monoclinic Sr2Pt2Sn (C2/c) was studied in HSE06, where its calculated electronic band gap equals 0.00 eV.
monoclinic Sr2ZrSnO6 (P2_1/c) was studied in r2SCAN, where its V/N equals 13.6 Å3/atom.
Within HISS+SOC, the (100) surface of monoclinic RhSnTe (P2_1/c) (11.8 Å film) (remark: doubtful: it includes the strain energy of another functional's geometry) is found to have a surface energy γ of 0.76 J/m2.
rhombohedral HfZn3Al3 (R-3m) was studied in HSE06, where its K0 equals 83 GPa.
Within PET-MAD-S 1.6 (machine-learned potential), orthorhombic Sc6Rh5Ge (Immm) (remark: without LO-TO splitting) is found to have a highest Γ-point phonon frequency of 295 cm⁻¹.
potarite (PdHg) was studied in MACE-MPA-0 (machine-learned potential), where its elastic modulus C44 equals 51.94 GPa, its Voigt-Reuss-Hill Poisson ratio ν_VRH equals 0.379, its aggregate compressional wave velocity VP equals 3.279 km/s, its speed of sound (shear waves, polycrystal) equals 1.449 km/s and its Debye temperature from elastic constants equals 185.7 K.
Arsenic substituting for phosphorus in trigonal LaH6P3O12 (P3) (1 in 9) was studied in SevenNet-l3i5+D3(BJ) (machine-learned potential), where its substitution energy E_sub equals 3.92 eV.
Co2Pt3Ni (P4/mmm) was studied in LDA, where its electronic density of states near the Fermi level (within about 0.4 eV) equals 1.341 states/eV per atom, its spin polarization around the Fermi energy equals -35.27 % and its highest spin magnetic moment among all atomic sites equals 1.798 μ_B.
Within LDA, triclinic Sn2Ge2BSi7 (P1) (middle pair) (remark: doubtful: the reference from which the result counts may be unsound) is found to have an E_int of the pair (< 0 for attraction) of 0.154 eV.
A (101) surface slab of V8Sn (about 12 Å thick ({310} on the underlying cubic axes), with Si for the outermost Sn) was studied in HSE06, where its calculated electronic band gap equals 0.00 eV.
Within LDA, Sn3Pb5S2Se4Te2 (I4/mmm) is found to have an electronic density of states near the Fermi level (within about 0.4 eV) of 0.092 states/eV per atom.
Within PET-OMAD-S (machine-learned potential), rhombohedral V2Mo3 (R-3m) is found to have an enthalpy of formation of -0.13 eV atom⁻¹.